OH-terminated β-Ga2O3(010) with 5.8 terminal and 5.8 bridging hydroxyls per nm², Ga atom (in C2H6GaO3; bonded to O and C, and to 2 O of the surface) of the adsorbed product of the step O-GaMe2* + O3 → O-GaMe(OOOMe)* (earlier: GaMe3 binds at O-H and loses Me as CH4), surface coverage 0.73 nm⁻²
functional: r²SCAN+rVV10
remark: the product may have lower forms
bond length Ga-O: 1.90 Å
bond length Ga-C: 1.94 Å
shortest bond length Ga-O (to the surface): 1.85 Å
longest bond length Ga-O (to the surface): 1.93 Å
height above the adsorbate-free surface's top heavy atom: -0.1 Å